Relaxed structures from a DFT study of these cases:
- C on O's site with added H near the interface of amorphous HfO2 on amorphous InGaZn4O7
- C on O's site near the interface of amorphous HfO2 on amorphous InGaZn4O7

They can include metastable forms and reference structures, such as a clean host or a free molecule. Learned potentials proposed many of the starting structures, and made any amorphous part.

A periodic cell (CGa11HHf40In11O156Zn44, charge +4, net moment 1 μB), relaxed in r2SCAN:
264
Lattice="11 0 0 0 11 0 0 0 26.5684" pbc="T T T"
O 4.352 8.507 0.189
O 10.936 7.097 0.6
In 1.589 2.47 0.749
O 2.808 6.442 0.827
O 9.704 9.506 0.876
O 6.754 8.885 0.977
Zn 0.182 10.757 0.987
Zn 7.373 7.044 1.094
O 6.25 5.472 1.33
Zn 5.904 1.708 1.357
O 1.177 4.376 1.376
Zn 2.821 8.373 1.457
In 7.953 10.469 1.574
O 5.146 10.898 1.557
O 1.804 9.93 1.725
O 10.929 1.519 1.94
Zn 4.549 6.022 1.942
Zn 10.226 8.064 2.142
Zn 3.34 0.025 2.206
O 7.815 1.357 2.362
O 2.638 1.871 2.493
O 5.503 3.141 2.577
O 8.98 3.981 2.602
Zn 1.814 5.635 2.59
Zn 5.505 9.119 2.562
Ga 9.368 2.213 2.713
Zn 7.02 4.252 2.658
O 8.593 7.125 2.752
O 4.241 7.72 2.913
O 3.509 5.263 3.519
Zn 1.007 1.59 3.609
O 7.064 9.864 3.619
In 3.841 3.123 3.741
O 0.398 6.27 3.819
In 9.268 5.528 3.967
O 10.312 9.057 3.993
O 4.07 10.585 4.072
Zn 8.214 8.473 4.197
Zn 5.905 0.203 4.474
O 10.067 1.711 4.462
O 7.301 4.889 4.591
Ga 3.724 6.939 4.609
O 2.268 8.303 4.693
Ga 0.475 7.875 4.819
O 5.193 2.044 5.034
O 1.949 3.057 4.975
Zn 10.194 10.781 4.986
O 1.317 0.211 5.206
Ga 2.798 9.999 5.181
Zn 1.176 4.899 5.334
Zn 6.521 3.368 5.402
O 8.421 7.285 5.729
O 5.181 7.4 5.673
O 10.244 4.696 5.756
Zn 9.597 2.868 5.986
O 2.648 5.964 5.978
Zn 6.632 6.134 6.015
Ga 1.699 1.741 6.239
O 8.908 10.45 6.369
O 6.097 10.907 6.517
O 0.297 7.585 6.621
Zn 5.308 9.025 6.732
O 7.854 2.445 6.779
O 5.426 4.462 6.765
Zn 4.97 1.516 6.862
O 3.352 9.519 6.935
Zn 8.296 8.773 7.086
Ga 7.721 0.597 7.19
In 9.717 6.233 7.229
Zn 2.14 7.536 7.206
O 3.075 1.302 7.337
O 0.208 2.287 7.254
Zn 3.778 5.181 7.367
H 10.979 1.518 7.818
O 7.697 5.569 7.792
O 6.572 8.608 8.175
C 0.274 10.276 8.302
In 6.702 3.841 8.38
Ga 3.124 10.755 8.411
O 3.359 6.856 8.542
O 5.449 2.154 8.621
O 9.037 7.765 8.625
O 1.371 9.819 8.563
O 2.613 4.162 8.793
O 10.712 5.294 8.806
Zn 0.696 3.666 8.912
O 7.965 0.362 9.02
Zn 3.592 2.565 9.277
In 7.067 6.819 9.394
O 4.405 10.071 9.547
Zn 4.289 8.15 9.606
O 2.606 0.93 9.911
O 5.492 5.245 9.898
In 9.985 9.114 9.852
In 6.731 9.875 9.971
Zn 9.109 1.582 10.106
O 10.986 2.311 10.051
O 7.712 3.179 10.235
In 3.153 5.614 10.307
Ga 10.286 6.09 10.395
Zn 6.186 1.94 10.49
O 0.215 7.641 10.686
O 10.403 10.947 10.725
O 5.933 8.03 10.77
Ga 1.029 0.786 10.899
O 8.447 6.235 10.899
O 4.389 2.746 11.075
O 3.432 7.51 11.295
O 8.406 9.257 11.308
O 6.114 0.293 11.368
Zn 5.431 4.316 11.54
Zn 8.418 4.407 11.637
In 3.929 10.958 11.554
O 10.514 4.776 11.694
Zn 1.702 8.307 11.818
O 1.899 10.26 11.872
Zn 10.682 2.903 11.983
O 2.483 4.786 12.116
Zn 9.273 10.736 12.339
O 9.07 1.743 12.362
Zn 2.919 2.779 12.396
Zn 8.201 7.615 12.392
O 1.167 1.805 12.548
Ga 4.937 7.863 12.54
Zn 0.761 5.472 13.046
O 4.839 9.654 13.065
O 3.943 1.134 13.329
Zn 6.432 10.935 13.264
O 5.243 4.243 13.394
O 1.232 7.311 13.421
O 6.55 7.274 13.385
O 8.205 4.272 13.552
Zn 1.18 10.941 13.694
O 10.341 10.094 13.818
Zn 3.541 5.208 13.938
O 9.247 6.88 13.926
O 6.651 1.76 14.024
Ga 8.344 2.458 13.968
O 4.01 7.119 13.986
Zn 6.571 5.394 14.077
Zn 10.624 8.184 14.201
O 7.605 9.784 14.244
O 2.936 3.261 14.361
O 10.936 4.359 14.537
Zn 3.971 10.558 14.641
Hf 4.879 2.407 14.757
O 2.281 9.703 14.815
O 9.499 1.696 15.242
Hf 1.192 2.849 15.158
Hf 2.418 7.605 15.195
Hf 9.286 5.383 15.33
Hf 7.001 8.126 15.38
O 1.22 0.919 15.455
Hf 9.108 10.55 15.488
O 2.64 5.675 15.728
O 7.271 6.111 15.748
O 0.519 7.708 15.913
O 4.766 0.761 16.01
O 5.007 3.811 16.158
O 8.152 3.861 16.171
O 8.716 8.547 16.209
O 7.665 0.487 16.59
O 5.871 9.034 16.74
O 10.598 10.026 16.667
O 1.8 3.328 16.918
O 2.997 8.634 16.918
Hf 1.578 10.289 16.856
O 5.069 6.281 17.103
O 9.775 6.023 17.166
Hf 8.746 2.218 17.254
Hf 3.337 4.796 17.406
Hf 6.526 4.756 17.424
Hf 5.871 0.069 17.633
Hf 10.364 7.957 17.551
O 1.964 0.751 18.088
O 10.216 3.53 18.087
Hf 4.439 7.844 18.102
O 10.075 1.015 18.312
O 7.204 2.863 18.318
O 0.858 9.094 18.503
Hf 0.841 2.288 18.583
O 4.89 4.246 18.653
O 2.954 6.365 18.68
O 7.626 5.864 18.771
O 4.697 9.861 18.813
O 8.935 8.621 18.965
O 7.361 0.193 19.06
O 5.083 1.462 19.189
Hf 9.517 5.15 19.23
O 2.259 3.849 19.27
O 0.174 6.705 19.309
Hf 9.213 10.617 19.605
O 5.571 7.447 19.832
Hf 4.127 3.207 20.174
Hf 7.113 1.97 20.318
Hf 1.715 5.601 20.315
Hf 7.631 7.669 20.274
O 8.582 3.602 20.387
Hf 1.064 8.776 20.43
O 0.533 1.95 20.528
Hf 4.335 10.915 20.493
O 2.377 10.287 20.593
O 10.848 4.637 20.814
O 8.875 1.1 20.884
O 8.875 6.355 20.999
O 10.788 10.271 20.969
O 3.3 1.603 21.136
O 2.527 7.482 21.089
O 5.848 3.362 21.167
O 8.253 9.493 21.278
O 3.455 4.848 21.377
O 6.084 0.497 21.454
Hf 9.918 2.721 21.593
Hf 4.67 7.285 21.706
O 4.692 9.37 21.82
Hf 1.551 0.723 21.86
O 10.91 7.84 22.051
O 6.68 7.912 22.177
O 1.301 5.706 22.494
Hf 10.083 5.88 22.582
O 7.814 2.481 22.73
O 5.733 5.82 22.69
Hf 6.548 9.971 22.682
O 1.546 2.935 22.827
Hf 9.894 9.782 22.85
O 1.419 9.637 22.947
O 10.774 0.999 22.992
Hf 6.463 3.991 23.031
O 10.194 3.854 23.258
Hf 2.757 4.355 23.277
Hf 1.604 7.597 23.35
O 8.209 5.395 23.536
O 3.651 7.325 23.471
O 4.548 3.356 23.634
O 8.246 10.762 23.584
O 2.533 0.766 23.692
O 8.876 8.115 23.739
Hf 7.055 7.027 24.115
O 5.678 0.525 24.261
Hf 0.342 2.384 24.5
O 10.974 6.674 24.53
O 6.065 8.852 24.531
Hf 7.704 1.397 24.636
Hf 4.054 1.724 24.837
O 10.697 9.689 24.792
O 2.461 5.589 24.921
Hf 1.793 10.338 24.917
O 7.066 3.449 25.032
Zn 8.993 4.066 24.96
O 9.454 1.985 25.216
O 2.097 8.348 25.237
O 2.289 2.907 25.343
O 5.558 6.051 25.318
Hf 3.852 7.064 25.508
Hf 9.845 8.059 25.628
O 10.843 4.071 25.716
O 3.6 10.917 25.833
O 8.175 6.987 25.912
O 0.867 0.84 26.019
Hf 5.503 10.083 26.094
Zn 5.808 4.305 26.299
Hf 0.95 5.596 26.299
O 7.164 0.375 26.371
O 4.89 2.567 26.449

A periodic cell (CGa11HHf40In11O156Zn44, charge +4, net moment 1 μB), relaxed in r2SCAN:
264
Lattice="11 0 0 0 11 0 0 0 26.5684" pbc="T T T"
O 4.358 8.507 0.181
O 10.926 7.102 0.593
In 1.591 2.483 0.742
O 2.804 6.449 0.811
O 9.706 9.518 0.869
O 6.755 8.907 0.97
Zn 0.178 10.78 0.999
Zn 7.372 7.067 1.095
O 6.24 5.507 1.304
Zn 5.889 1.714 1.362
O 1.177 4.388 1.375
Zn 2.82 8.385 1.449
In 7.959 10.488 1.57
O 5.128 10.907 1.557
O 1.802 9.94 1.706
O 10.919 1.545 1.931
Zn 4.549 6.044 1.948
Zn 10.232 8.077 2.142
Zn 3.326 0.037 2.232
O 7.798 1.383 2.336
O 2.635 1.882 2.475
O 5.456 3.199 2.499
O 8.947 4.01 2.539
Zn 6.989 4.279 2.642
Zn 1.812 5.649 2.592
Zn 5.506 9.139 2.557
Ga 9.349 2.248 2.693
O 8.587 7.156 2.743
O 4.228 7.758 2.897
O 3.509 5.308 3.514
Zn 0.993 1.662 3.614
O 7.052 9.899 3.604
In 3.842 3.154 3.725
O 0.376 6.334 3.764
In 9.265 5.529 3.916
O 10.279 9.11 3.987
O 4.046 10.64 4.116
Zn 8.203 8.501 4.18
O 10.035 1.779 4.439
Zn 5.906 0.233 4.469
O 7.276 4.971 4.546
Ga 3.683 6.991 4.593
O 2.245 8.363 4.667
Ga 0.46 7.922 4.787
O 1.966 3.1 4.909
Zn 10.114 10.859 4.924
O 5.26 2.104 4.977
O 1.281 0.272 5.231
Ga 2.741 10.058 5.188
Zn 1.139 4.909 5.314
Zn 6.577 3.433 5.402
O 10.205 4.772 5.725
O 5.111 7.473 5.68
O 8.319 7.38 5.759
O 2.6 6.001 5.951
Zn 6.583 6.207 5.977
Zn 9.671 2.878 6.077
Ga 1.654 1.842 6.253
O 8.818 10.549 6.321
O 6.041 10.949 6.535
O 0.269 7.624 6.587
O 5.407 4.548 6.717
Zn 5.231 9.084 6.736
Zn 4.95 1.597 6.789
O 7.837 2.541 6.802
O 3.207 9.55 6.996
Zn 8.185 8.883 7.061
Ga 7.67 0.7 7.178
O 0.229 2.392 7.21
In 9.652 6.331 7.181
Zn 2.071 7.494 7.227
O 3.095 1.399 7.318
Zn 3.746 5.232 7.336
O 7.687 5.632 7.82
O 10.875 10.046 7.814
C 0.865 10.577 7.896
O 6.492 8.647 8.188
In 6.609 3.942 8.375
Ga 3.09 10.838 8.383
Zn 0.616 3.765 8.525
O 5.389 2.23 8.572
O 3.317 6.892 8.553
O 9.022 7.938 8.594
O 2.545 4.211 8.732
O 10.703 5.41 8.733
O 7.894 0.459 9.026
Zn 3.463 2.585 9.182
H 10.766 1.744 9.336
In 7.058 6.868 9.404
Zn 4.307 8.16 9.597
O 4.336 10.112 9.572
O 2.452 0.912 9.846
O 10.487 2.55 9.795
O 5.439 5.33 9.873
In 9.996 9.007 10.003
In 6.757 9.904 9.951
Zn 8.65 1.8 10.219
In 3.193 5.562 10.299
Zn 5.931 1.901 10.414
O 7.388 3.365 10.434
Ga 10.342 6.036 10.383
O 10.526 10.917 10.539
O 0.318 7.579 10.673
O 5.967 8.097 10.8
O 8.516 6.338 10.893
O 4.253 2.827 10.987
Ga 1.168 0.449 11.055
O 3.516 7.462 11.307
O 6.149 0.311 11.376
O 8.426 9.325 11.371
Zn 5.556 4.255 11.469
In 4.013 10.857 11.609
Zn 8.407 4.558 11.727
O 10.484 4.717 11.684
Zn 10.725 2.837 11.81
Zn 1.794 8.142 11.866
O 2.016 10.099 11.995
O 2.421 4.789 12.128
O 9.064 1.758 12.277
Zn 9.361 10.81 12.266
O 1.146 1.728 12.425
Zn 2.887 2.773 12.369
Zn 8.194 7.661 12.441
Ga 4.967 7.835 12.566
Zn 0.73 5.424 13.068
O 4.913 9.629 13.136
O 3.931 1.115 13.294
O 5.233 4.218 13.336
Zn 6.496 10.92 13.274
O 6.556 7.225 13.406
O 1.222 7.262 13.465
O 8.208 4.276 13.608
O 10.356 10.096 13.766
Zn 1.189 10.903 13.808
Ga 8.356 2.456 13.939
Zn 3.529 5.205 13.874
O 9.253 6.875 13.939
O 6.666 1.751 13.999
O 4.001 7.12 14.007
Zn 6.524 5.345 14.129
Zn 10.632 8.179 14.215
O 7.628 9.734 14.247
O 2.926 3.232 14.337
O 10.929 4.354 14.576
Hf 4.886 2.411 14.724
Zn 4.003 10.541 14.672
O 2.311 9.686 14.877
O 9.49 1.667 15.2
Hf 1.211 2.882 15.206
Hf 2.412 7.564 15.239
Hf 9.291 5.388 15.363
Hf 6.994 8.104 15.401
O 1.242 0.946 15.474
Hf 9.104 10.531 15.473
O 2.654 5.629 15.716
O 7.271 6.093 15.769
O 0.501 7.628 15.921
O 4.787 0.775 15.997
O 5.051 3.807 16.118
O 8.178 3.854 16.198
O 8.709 8.534 16.233
O 7.676 0.464 16.582
O 10.642 9.989 16.577
O 5.85 9.022 16.734
Hf 1.597 10.288 16.901
O 1.833 3.331 16.954
O 2.963 8.6 16.973
O 5.071 6.265 17.114
Hf 8.758 2.196 17.249
O 9.766 6.013 17.211
Hf 6.538 4.73 17.435
Hf 3.354 4.803 17.425
Hf 5.875 0.088 17.648
Hf 10.359 7.954 17.558
O 1.993 0.761 18.108
O 10.225 3.506 18.09
Hf 4.457 7.841 18.112
O 10.095 0.976 18.286
O 7.211 2.826 18.311
O 0.803 9.141 18.517
Hf 0.848 2.285 18.604
O 4.894 4.202 18.64
O 2.966 6.352 18.691
O 7.614 5.837 18.787
O 4.7 9.864 18.804
O 8.927 8.613 18.966
O 7.371 0.182 19.057
O 5.087 1.451 19.189
Hf 9.512 5.14 19.246
O 2.26 3.842 19.292
O 0.197 6.731 19.329
Hf 9.224 10.606 19.612
O 5.575 7.449 19.836
Hf 4.124 3.198 20.19
Hf 7.117 1.959 20.326
Hf 1.716 5.592 20.334
Hf 7.632 7.669 20.29
O 8.587 3.593 20.379
Hf 1.054 8.752 20.439
O 0.526 1.933 20.531
Hf 4.329 10.903 20.494
O 2.374 10.269 20.59
O 10.852 4.628 20.81
O 8.883 1.096 20.876
O 8.882 6.351 21
O 10.792 10.262 20.981
O 3.297 1.59 21.135
O 2.531 7.475 21.093
O 5.854 3.361 21.161
O 8.255 9.489 21.278
O 6.082 0.492 21.448
O 3.457 4.84 21.388
Hf 9.918 2.719 21.603
Hf 4.666 7.282 21.713
O 4.692 9.368 21.819
Hf 1.545 0.704 21.863
O 10.914 7.835 22.057
O 6.679 7.915 22.182
O 1.3 5.699 22.498
Hf 10.079 5.884 22.6
O 7.815 2.481 22.715
O 5.737 5.817 22.674
Hf 6.543 9.974 22.691
O 1.53 2.929 22.813
Hf 9.893 9.78 22.859
O 10.766 0.995 22.989
Hf 6.463 3.992 23.031
O 1.424 9.63 22.953
O 10.188 3.86 23.26
Hf 2.746 4.338 23.292
Hf 1.608 7.589 23.361
O 8.207 5.398 23.54
O 3.657 7.337 23.476
O 4.547 3.349 23.618
O 8.245 10.766 23.58
O 2.518 0.766 23.692
O 8.879 8.113 23.735
Hf 7.052 7.028 24.118
O 5.681 0.521 24.242
Hf 0.344 2.378 24.499
O 10.966 6.674 24.529
O 6.072 8.856 24.531
Hf 7.701 1.398 24.638
Hf 4.058 1.716 24.824
O 10.695 9.694 24.794
O 2.449 5.6 24.908
Hf 1.792 10.335 24.926
O 7.069 3.45 25.026
Zn 8.997 4.064 24.97
O 9.454 1.985 25.211
O 2.091 8.343 25.245
O 2.297 2.92 25.32
O 5.553 6.042 25.296
Hf 3.853 7.06 25.514
Hf 9.84 8.066 25.635
O 10.852 4.067 25.713
O 3.603 10.912 25.817
O 8.169 6.998 25.91
O 0.871 0.851 26.013
Hf 5.504 10.084 26.097
Zn 5.807 4.303 26.305
Hf 0.949 5.604 26.302
O 7.165 0.374 26.358
O 4.901 2.556 26.419

A periodic cell (CGa11HHf40In11O156Zn44, charge +4, net moment 1 μB), relaxed in r2SCAN:
264
Lattice="11 0 0 0 11 0 0 0 26.5684" pbc="T T T"
O 4.363 8.509 0.189
O 10.935 7.105 0.595
In 1.629 2.48 0.731
O 2.811 6.46 0.819
O 9.719 9.524 0.871
O 6.767 8.911 0.968
Zn 0.194 10.782 0.991
Zn 7.384 7.069 1.089
Zn 5.903 1.706 1.331
O 6.253 5.511 1.313
O 1.202 4.381 1.367
Zn 2.822 8.394 1.446
In 7.972 10.489 1.568
O 5.131 10.901 1.579
O 1.799 9.939 1.745
O 10.935 1.548 1.926
Zn 4.564 6.067 1.941
Zn 10.252 8.091 2.141
Zn 3.333 0.026 2.258
O 7.814 1.373 2.357
O 2.651 1.882 2.481
O 5.495 3.183 2.492
O 8.97 4.008 2.548
Zn 7.012 4.281 2.64
Zn 1.84 5.653 2.574
Zn 5.528 9.132 2.555
Ga 9.365 2.242 2.678
O 8.604 7.164 2.739
O 4.24 7.767 2.911
O 3.536 5.307 3.509
Zn 1.003 1.653 3.593
O 7.079 9.891 3.615
In 3.866 3.162 3.701
O 0.409 6.33 3.759
In 9.292 5.545 3.905
O 10.296 9.101 4.008
O 4.047 10.648 4.147
Zn 8.209 8.48 4.193
Zn 5.916 0.239 4.438
O 10.043 1.759 4.442
O 7.311 4.968 4.557
Ga 3.721 6.987 4.604
O 2.265 8.355 4.71
Ga 0.477 7.908 4.8
O 1.96 3.126 4.902
Zn 10.146 10.84 4.937
O 5.274 2.101 4.962
O 1.282 0.279 5.23
Ga 2.75 10.056 5.221
Zn 1.172 4.96 5.314
Zn 6.572 3.439 5.389
O 10.233 4.766 5.706
O 5.159 7.47 5.685
O 8.373 7.37 5.772
Zn 9.6 2.942 5.955
O 2.667 5.988 5.966
Zn 6.627 6.2 6.002
Ga 1.739 1.844 6.195
O 9.011 10.531 6.501
O 6.115 10.928 6.505
O 0.311 7.525 6.583
O 5.447 4.519 6.742
Zn 5.307 9.067 6.745
Zn 5.021 1.599 6.782
O 7.869 2.501 6.784
O 3.201 9.524 7.03
Zn 8.274 8.832 7.112
Ga 7.713 0.66 7.204
O 3.148 1.333 7.217
O 0.272 2.49 7.197
In 9.701 6.273 7.222
Zn 2.138 7.517 7.214
Zn 3.785 5.204 7.366
H 10.995 1.714 7.726
O 7.697 5.631 7.814
C 0.054 10.816 7.853
O 0.455 9.776 8.079
O 6.569 8.637 8.204
In 6.685 3.898 8.381
Ga 3.221 10.826 8.367
O 5.421 2.2 8.573
O 3.381 6.891 8.557
O 9.1 7.875 8.631
O 2.631 4.18 8.797
O 10.674 5.269 8.783
Zn 0.722 3.68 8.905
O 7.856 0.486 9.061
Zn 3.554 2.549 9.24
In 7.059 6.821 9.426
Zn 4.286 8.213 9.624
O 4.439 10.153 9.581
O 2.401 0.885 9.651
O 10.953 2.314 10.038
O 5.459 5.178 9.952
In 6.782 9.852 10.012
Zn 9.096 1.654 10.083
In 10.031 8.938 10.081
Zn 6.272 1.791 10.304
O 7.667 3.221 10.254
In 3.215 5.627 10.321
Ga 10.336 6.004 10.403
O 10.396 10.87 10.584
O 0.365 7.513 10.687
Ga 1.001 0.739 10.838
O 5.95 8.028 10.787
O 8.501 6.269 10.899
O 4.302 2.464 11.059
O 3.479 7.521 11.313
O 6.186 0.28 11.409
O 8.417 9.241 11.406
Zn 5.418 4.046 11.498
In 3.988 0.039 11.584
Zn 8.399 4.432 11.652
O 10.511 4.746 11.737
O 1.948 10.272 11.814
Zn 1.787 8.312 11.874
Zn 10.692 2.881 11.983
O 2.497 4.768 12.117
O 9.074 1.733 12.343
Zn 9.306 10.774 12.318
Zn 2.87 2.769 12.412
O 1.156 1.739 12.489
Zn 8.202 7.578 12.455
Ga 4.954 7.862 12.564
Zn 0.778 5.464 13.065
O 4.854 9.657 13.083
Zn 6.461 10.906 13.301
O 3.903 1.113 13.402
O 5.23 4.165 13.368
O 6.547 7.239 13.412
O 1.244 7.306 13.436
O 8.197 4.255 13.559
Zn 1.208 10.95 13.682
O 10.354 10.091 13.796
Zn 3.552 5.19 13.927
O 9.277 6.858 13.946
Ga 8.338 2.44 13.964
O 4.018 7.103 14
O 6.649 1.735 14.051
Zn 6.537 5.346 14.07
Zn 10.639 8.183 14.221
O 7.603 9.736 14.276
O 2.914 3.254 14.367
O 10.937 4.346 14.55
Zn 3.984 10.525 14.675
Hf 4.871 2.387 14.772
O 2.275 9.69 14.804
O 9.49 1.671 15.233
Hf 1.19 2.854 15.197
Hf 2.429 7.59 15.214
Hf 9.285 5.36 15.343
Hf 6.997 8.092 15.417
O 1.219 0.918 15.453
Hf 9.107 10.527 15.484
O 2.641 5.658 15.73
O 7.265 6.072 15.743
O 0.531 7.695 15.928
O 4.771 0.745 16.038
O 5 3.812 16.157
O 8.154 3.835 16.176
O 8.72 8.516 16.226
O 7.676 0.458 16.6
O 10.599 10.009 16.658
O 5.876 9.019 16.769
O 1.816 3.324 16.945
O 3.009 8.641 16.917
Hf 1.576 10.284 16.854
O 5.076 6.282 17.11
O 9.778 6.007 17.172
Hf 8.746 2.194 17.256
Hf 6.529 4.74 17.428
Hf 3.343 4.797 17.416
Hf 10.368 7.942 17.561
Hf 5.875 0.058 17.651
O 1.961 0.743 18.088
O 10.219 3.514 18.083
Hf 4.444 7.842 18.115
O 10.082 1 18.315
O 7.205 2.846 18.318
O 0.861 9.091 18.505
Hf 0.842 2.28 18.595
O 4.893 4.238 18.658
O 2.957 6.366 18.686
O 7.628 5.851 18.769
O 4.695 9.857 18.828
O 8.941 8.616 18.974
O 7.365 0.189 19.072
O 5.087 1.458 19.201
Hf 9.518 5.139 19.232
O 2.26 3.847 19.284
O 0.175 6.697 19.309
Hf 9.217 10.612 19.613
O 5.579 7.444 19.838
Hf 4.128 3.207 20.186
Hf 7.115 1.966 20.325
Hf 1.715 5.594 20.326
Hf 7.635 7.668 20.283
O 8.585 3.594 20.385
Hf 1.068 8.773 20.434
O 0.527 1.942 20.532
Hf 4.335 10.916 20.504
O 2.378 10.285 20.598
O 10.848 4.631 20.817
O 8.878 1.097 20.893
O 8.875 6.348 21.001
O 10.793 10.27 20.973
O 3.296 1.604 21.139
O 2.529 7.479 21.095
O 5.854 3.365 21.169
O 8.257 9.492 21.285
O 3.453 4.842 21.389
O 6.085 0.499 21.463
Hf 9.919 2.721 21.6
Hf 4.671 7.286 21.711
O 4.696 9.371 21.826
Hf 1.547 0.721 21.863
O 10.915 7.835 22.048
O 6.683 7.914 22.183
O 1.3 5.7 22.499
Hf 10.081 5.883 22.588
O 7.814 2.485 22.736
O 5.735 5.822 22.685
Hf 6.551 9.973 22.689
O 1.527 2.926 22.815
O 1.414 9.633 22.948
Hf 9.896 9.784 22.853
O 10.77 0.994 23
Hf 6.46 3.996 23.035
O 10.186 3.857 23.264
Hf 2.743 4.338 23.289
Hf 1.609 7.592 23.352
O 8.208 5.399 23.543
O 3.657 7.34 23.475
O 4.546 3.353 23.622
O 8.248 10.764 23.594
O 2.54 0.759 23.683
O 8.882 8.116 23.735
Hf 7.055 7.03 24.117
O 5.683 0.526 24.256
Hf 0.331 2.389 24.502
O 10.974 6.679 24.528
O 6.072 8.86 24.537
Hf 7.704 1.405 24.635
Hf 4.059 1.716 24.818
O 10.697 9.699 24.795
O 2.457 5.601 24.914
Hf 1.793 10.339 24.914
O 7.06 3.453 25.038
Zn 8.987 4.075 24.972
O 9.45 1.988 25.229
O 2.096 8.352 25.241
O 2.288 2.925 25.306
O 5.556 6.05 25.307
Hf 3.856 7.067 25.508
Hf 9.849 8.066 25.628
O 10.84 4.08 25.717
O 3.603 10.915 25.826
O 8.179 6.997 25.909
O 0.881 0.854 26.014
Hf 5.502 10.088 26.099
Zn 5.797 4.307 26.311
Hf 0.951 5.604 26.298
O 7.144 0.405 26.383
O 4.866 2.57 26.431
